[PET-MAD-S 1.6 (machine-learned potential)] tetragonal CuRh₂Se₄ (I4₁/amd, No. 141), Se-site Bi, substituted fraction x = 1/16: substitution energy E_sub = 1.04 eV